Computed values

MgScAu2 (Fm-3m), (110) surface, 7.0 Å film by HSE => computed band-gap energy 0.00 eV
NbPtGe (P-6m2) by GGA-PBEsol (remark: without LO-TO splitting) => highest-frequency Γ mode without LO–TO splitting 246 cm^-1